Computed values

1. gallium arsenide, Zr_Ga center, total magnetic moment 0 μB for q = +1 and 1 μB for q = 0: HISS (remark: such barriers missed their lab check, and real ones can be far lower) Marcus electron-capture barrier, q = +1 0.61 eV, non-radiative hole-capture barrier by Marcus theory, starting from charge state 0 2.41 eV